Simulation summary

Calculations on hexagonal Na$_{6}$AsBi (P-6m2, No. 187) with r2SCAN yield a CBM effective mass of 0.06 m_e.
With r2SCAN, we obtain for $\mathrm{V_{Zn}}^{×}$ in orthorhombic zinc oxide (Pbca, No. 61) (in the zinc-rich limit, using a cell of 32 atoms) an E$_{f}$ of 5.93 eV.
With HSE12s, we obtain for the trigonal Na$_{3}$InCl$_{6}$(0001) surface (film thickness 18.5 Å) a calculated lowest direct band-gap energy E$_{dir}$ of 5.315 eV.
Calculations on an isolated sheet of monoclinic ordered WSe$_{1.5}$Te$_{0.5}$ (P2/m, No. 10) (N = 2 layers) with TASK yield an E$_{vac}$ − E$_{VBM}$ of 4.44 eV.
With r2SCAN, we obtain for $\mathrm{La_{Ta}}$ in 2H-tantalum disulfide (substitution level 1/8) (remark: doubtful: the cells may differ in a second way, such as a distortion that only some of them made, so their differences needn't come from the stated change) a DOS within ~0.4 eV of E$_{F}$ of 0.434 states/eV per atom.
With PBEsol, we obtain for $\mathrm{Zn_{Rh}}^{×}$ in rhombohedral Ca$_{2}$Rh$_{3}$Zn intermetallic (R-3m, No. 166) (vs. pure elements, 24 atoms/cell) an E$_{f}$ of -0.29 eV.
Calculations on orthorhombic Fe$_{3}$Co$_{3}$Ga$_{2}$ intermetallic (Pmmm, No. 47) with MACE-MPA-0 (machine-learned potential) yield a formation energy of -0.15 eV/atom.
Calculations on orthorhombic La$_{5}$Si$_{3}$O (Fmmm, No. 69) with r2SCAN+SOC yield a DOS within ~0.4 eV of E$_{F}$ of 0.786 states/eV per atom.